First-principles data

Task: estimate the DFT-PBEsol result for KLaTe2 (R3m).
Answer: bulk modulus B 26 GPa